1. K4V(CN)6 (space group P21/c): r2SCAN saturation magnetization 0.053 T
2. ScPd₅S (space group P4/mmm): r2SCAN principal component of the electric field gradient at the scandium site -0.05 ×10²¹ V/m², η of the EFG at Sc 0.00, magnitude of e²qQ/h at the Sc site 0.246 MHz, highest nuclear quadrupole resonance frequency of scandium 0.053 MHz, principal component of the electric field gradient at the sulfur site 3.19 ×10²¹ V/m², η of the EFG at S 0.00
3. CrNiAs₂ (space group Pnnm): r2SCAN avg. Bader charge (Cr) 0.98 e, avg. Bader charge (Ni) 0.12 e, avg. Bader charge (As) -0.55 e
4. LaPtGa4 (space group Cmcm): r2SCAN ρλ along the worst axis 27.4 ×10⁻¹⁶ Ω m²